DFT results

When Y substituting for Nb (7-fold site) in Nb5Te4 (I4/m) (1 in 15) is calculated with HSE06 (remark: doubtful: the cells may differ in a second way, such as a distortion that only some of them made, so their differences needn't come from the stated change), the electronic DOS in a window of about ±0.4 eV centered on the Fermi energy is 0.271 states/eV per atom. When Nb9SeS8 (R3m) (close pair) is calculated with PBEsol, the electronic DOS in a window of about ±0.4 eV centered on the Fermi energy is 0.589 states/eV per atom and the E(pair) − E(isolated defects) is -0.106 eV.